DFT results

O vacancy with 2 Y occupying the place of 2 neighboring Hf in the interfacial region of amorphous HfO2 on amorphous In2O3, 0.0 Å into the amorphous HfO2 from interface 1
functional: DFT-HSE06
remark: one site in one model; shallow levels aren't counted
q for E_VBM ≤ EF ≤ E_CBM in a-In2O3: 0.00 e